According to r²SCAN, Ni-site Bi in amorphous Ni₅₅W₄₅ (mean value over the sites sampled) (remark: not checked against measurements; a learned potential made the glass; only 1 site gave a value; sites were chosen for an easy hop of the host's atom) has an impurity–vacancy binding energy with a neighboring V_Ni (positive values mean attraction) of -0.17 eV.